First-principles data

According to r2SCAN+D3, LaRu4P12 (space group Im-3) has a lattice constant a of 8.046 Å. Experimentally, LaRu4P12 (Im-3) has a = 8.056 Å (filled skutterudite, Sn flux grown).